Computed values

Q: What does r²SCAN give for BC₃Ir₂ (No. 42) (remark: doubtful: the cell isn't fully relaxed; without LO-TO splitting)?
A: The top optical phonon is 1294 cm⁻¹.

Task: estimate the MACE-MPA-0 (machine-learned potential) result for Cd4HfSiO8 (P2/m) (remark: without LO-TO splitting).
Answer: top optical phonon 760 cm⁻¹

Q: What does PBEsol give for cadmium manganite (No. 74) (remark: without LO-TO splitting)?
A: The top optical phonon is 574 cm⁻¹.

Task: estimate the N12 result for GaLi₂Rh (No. 216) (remark: doubtful: the differences between the cells may be largely numerical noise or rounding; without LO-TO splitting).
Answer: top optical phonon 470 cm⁻¹

Task: estimate the PET-MAD-S 1.6 (machine-learned potential) result for AsKSeTe (No. 160) (remark: without LO-TO splitting).
Answer: top optical phonon 205 cm⁻¹

Task: estimate the HSE06 result for V₄W (No. 87) (remark: without LO-TO splitting).
Answer: top optical phonon 262 cm⁻¹

Q: What does r²SCAN give for CdFe₂Si (No. 123) (remark: doubtful: it relaxed to a cell whose proportions differ from the given one's by over 8%; without LO-TO splitting)?
A: The top optical phonon is 311 cm⁻¹.

Q: What does PBEsol give for Rh5InAl4 (P4/mmm) (remark: without LO-TO splitting)?
A: The top optical phonon is 403 cm⁻¹.

Task: estimate the SevenNet-l3i5 (machine-learned potential) result for AlInN₃Sc (No. 156) (remark: without LO-TO splitting).
Answer: top optical phonon 757 cm⁻¹

Task: estimate the r²SCAN result for TiFeRhGe (F-43m) (remark: without LO-TO splitting).
Answer: top optical phonon 242 cm⁻¹

Q: What does r²SCAN give for C₈Hf₂Nb₃Ta₃ (No. 10) (remark: without LO-TO splitting)?
A: The top optical phonon is 705 cm⁻¹.

Task: estimate the MACE-MPA-0 (machine-learned potential) result for Ba₂Sb₂Sn (No. 71) (remark: without LO-TO splitting).
Answer: top optical phonon 111 cm⁻¹